Calculated properties

According to LAK on r2SCAN geometries, an In atom (neighbours O at 2.03, 2.19, 2.24, 2.26, 2.29 and 2.30 Å; nearest metal Zn at 3.21 Å; 2.68 Å from the defect) at interstitial H (charge +1; as a hydroxyl; nearest metals Ga at 2.5 Å, Ga at 2.6 Å, In at 2.6 Å, In at 2.7 Å and In at 2.7 Å) in amorphous InGaZnO4 quenched at 3 K/ps (remark: such values missed their lab check, which had only other elements; a learned potential made the glass) has a ¹¹⁵In quadrupolar coupling constant C_Q of -211 MHz and a quadrupolar asymmetry parameter ηQ of 0.79.
According to LAK on r2SCAN geometries, an In atom (bonded to 6 O at 2.11 to 2.37 Å) in amorphous InGaZnO_x (In/Ga/Zn molar ratio 1/3/2) (defect-free, melt-quenched sample 4) (remark: such values missed their lab check, which had only other elements; a learned potential made the glass) has a ¹¹⁵In quadrupolar coupling constant C_Q of -236 MHz.
At the HSE06 on r2SCAN geometries level, an In atom (bonded to 6 O; 3.76 Å from the defect) at an O vacancy (charge +2; the missing O was bonded to 3 In and 1 Zn; nearest metals In at 2.5 Å, In at 2.5 Å, In at 2.6 Å, Zn at 2.7 Å and In at 3.3 Å) in amorphous InGaZnO_x (In/Ga/Zn molar ratio 10/1/1) (remark: such values missed their lab check, which had only other elements; a learned potential made the glass) shows a ¹¹⁵In quadrupolar coupling constant C_Q of -247 MHz.
At the r²SCAN level, an In atom (bonded to 5 O; 3.54 Å from the defect) at interstitial H (charge -1; as a hydroxyl; nearest metals Zn at 2.4 Å, Zn at 2.4 Å, Zn at 2.5 Å, In at 2.8 Å and In at 2.9 Å) in amorphous InGaZnO_x (In/Ga/Zn molar ratio 3/1/2) (remark: such values missed their lab check, which had only other elements; a learned potential made the glass; metals trap two of the electrons, and in HSE06 such forms are almost never as stable as charge +1) shows a ¹¹⁵In quadrupolar coupling constant C_Q of 401 MHz and a quadrupolar asymmetry parameter ηQ of 0.89.
At the HSE06 on r2SCAN geometries level, an In atom (neighbours O at 2.09, 2.11, 2.18, 2.26 and 2.47 Å; H at 1.83 Å; nearest metal In at 3.09 Å; 1.83 Å from the defect) at an O vacancy holding two H (charge 0; as two H on metals; the missing O was bonded to 4 In; nearest metals In at 1.8 Å, In at 2.4 Å, In at 2.5 Å, In at 3.1 Å and In at 3.7 Å) in amorphous-phase In2O3 (remark: such values missed their lab check, which had only other elements; a learned potential made the glass) shows a ¹¹⁵In quadrupolar coupling constant C_Q of 277 MHz and a quadrupolar asymmetry parameter ηQ of 0.84.
According to LAK on r2SCAN geometries, an In atom (bonded to 6 O; 3.96 Å from the defect) at interstitial H (charge +1; as a hydroxyl; nearest metals In at 2.6 Å, In at 2.6 Å, In at 2.7 Å, Ga at 2.8 Å and In at 3.0 Å) in amorphous InGaZnO_x (In/Ga/Zn molar ratio 4/2/3) (remark: such values missed their lab check, which had only other elements; a learned potential made the glass) has a ¹¹⁵In quadrupolar coupling constant C_Q of 193 MHz.
At the r²SCAN level, an In atom (bonded to 7 O; 3.95 Å from the defect) at an O vacancy holding one H (charge -1; as H on metal; the missing O was bonded to 3 In; nearest metals In at 1.9 Å, In at 2.2 Å, In at 2.4 Å, In at 2.5 Å and Ga at 3.6 Å) in amorphous InGaZnO_x (In/Ga/Zn molar ratio 5/1/6) (remark: such values missed their lab check, which had only other elements; a learned potential made the glass; it may ionize in a larger cell; metals trap two of the electrons, and in HSE06 such forms are almost never as stable as charge +1; includes a lasting rearrangement of the glass) shows a ¹¹⁵In quadrupolar coupling constant C_Q of -173 MHz and a quadrupolar asymmetry parameter ηQ of 0.78.
According to HSE06 on r2SCAN geometries, an In atom (bonded to 5 O at 2.08 to 2.18 Å) in amorphous InGaZnO_x (In/Ga/Zn molar ratio 2/2/1) (defect-free, melt-quenched sample 4) (remark: such values missed their lab check, which had only other elements; a learned potential made the glass) has a ¹¹⁵In quadrupolar coupling constant C_Q of 241 MHz.
According to r²SCAN, an In atom (bonded to 5 O at 2.07 to 2.32 Å) in amorphous In-Ga oxide (In:Ga = 1:1) (defect-free, quenched sample 1) (remark: such values missed their lab check, which had only other elements; a learned potential made the glass) has a ¹¹⁵In quadrupolar coupling constant C_Q of 357 MHz and a quadrupolar asymmetry parameter ηQ of 0.83.
According to r²SCAN, an In atom (bonded to 6 O; 2.63 Å from the defect) at interstitial H (charge -1; as a hydroxyl; nearest metals Ga at 2.5 Å, In at 2.6 Å, In at 2.7 Å, Ga at 2.8 Å and In at 3.1 Å) in amorphous In-Ga-Zn oxide (In:Ga:Zn = 4:1:1) (remark: such values missed their lab check, which had only other elements; a learned potential made the glass; metals trap two of the electrons, and in HSE06 such forms are almost never as stable as charge +1; includes a lasting rearrangement of the glass) has a ¹¹⁵In quadrupolar coupling constant C_Q of 136 MHz and a quadrupolar asymmetry parameter ηQ of 0.80.
At the HSE06 on r2SCAN geometries level, an In atom (bonded to 5 O; 3.08 Å from the defect) at an O vacancy (charge 0; the missing O was bonded to 3 Ga; nearest metals Ga at 1.5 Å, Ga at 1.6 Å, Ga at 2.3 Å, In at 3.1 Å and Ga at 3.4 Å) in amorphous indium-gallium oxide (1:5 In:Ga) (remark: such values missed their lab check, which had only other elements; a learned potential made the glass) shows a ¹¹⁵In quadrupolar coupling constant C_Q of -201 MHz.
At the HSE06 on r2SCAN geometries level, an In atom (neighbours O at 2.09, 2.13, 2.16, 2.17 and 2.35 Å; H at 1.90 Å; nearest metal In at 3.05 Å; 1.9 Å from the defect) at interstitial H (charge -1; as H on metal; nearest metals In at 1.9 Å, In at 2.0 Å, In at 3.2 Å, In at 3.4 Å and In at 3.5 Å) in amorphous indium-gallium oxide (3:1 In:Ga) (remark: such values missed their lab check, which had only other elements; a learned potential made the glass; usually not the lowest form at this charge) shows a ¹¹⁵In quadrupolar coupling constant C_Q of 114 MHz and a quadrupolar asymmetry parameter ηQ of 0.83.
According to LAK on r2SCAN geometries, an In atom (bonded to 6 O; 3.20 Å from the defect) at interstitial H (charge -1; as H on metal; nearest metals In at 2.0 Å, In at 2.0 Å, In at 2.7 Å, In at 3.1 Å and In at 3.2 Å) in amorphous indium-zinc oxide (5:1 In:Zn) (remark: such values missed their lab check, which had only other elements; a learned potential made the glass; usually not the lowest form at this charge; includes a lasting rearrangement of the glass) has a ¹¹⁵In quadrupolar coupling constant C_Q of 238 MHz.
At the r²SCAN level, an In atom (bonded to 6 O at 2.09 to 2.37 Å) in amorphous InGaZnO_x (In/Ga/Zn molar ratio 2/3/1) (defect-free, melt-quenched sample 1) (remark: such values missed their lab check, which had only other elements; a learned potential made the glass) shows a ¹¹⁵In quadrupolar coupling constant C_Q of 204 MHz and a quadrupolar asymmetry parameter ηQ of 0.12.
According to r²SCAN, an In atom (bonded to 6 O at 2.10 to 2.61 Å) in amorphous InGaZnO_x (In/Ga/Zn molar ratio 3/1/1) (defect-free, melt-quenched sample 3) (remark: such values missed their lab check, which had only other elements; a learned potential made the glass; the sign means little, as η is near 1) has a ¹¹⁵In quadrupolar coupling constant C_Q of 145 MHz and a quadrupolar asymmetry parameter ηQ of 0.98.
At the LAK on r2SCAN geometries level, an In atom (bonded to 6 O; 3.20 Å from the defect) at an O vacancy (charge +2; the missing O was bonded to 3 In; nearest metals In at 2.2 Å, In at 2.4 Å, In at 2.6 Å, In at 3.2 Å and Zn at 3.3 Å) in amorphous indium-zinc oxide (2:1 In:Zn) (remark: such values missed their lab check, which had only other elements; a learned potential made the glass) shows a ¹¹⁵In quadrupolar coupling constant C_Q of -138 MHz.